- melt-quenched amorphous InGaZnO4 (quench rate 3 K/ps), O atom (bonded to 3 In and 1 Zn; 2.58 Å from the defect) at an O vacancy with one H 4.4 Å away (charge +1; as H on metal; the missing O was bonded to 2 Ga and 1 Zn; the metals nearest to the vacant site are Ga at 1.8 Å, Ga at 2.0 Å, Zn at 2.7 Å, Zn at 2.9 Å and Zn at 3.2 Å): LAK on r²SCAN geometries (remark: such values missed their lab check; a learned potential made the glass) oxygen-17 quadrupolar coupling C_Q 1.71 MHz
- one Ag adatom on strained Ti(0001) (εxx = εyy = +3%): RPBE (remark: not checked against measurements) adatom migration barrier for hopping in the most favorable direction 0.043 eV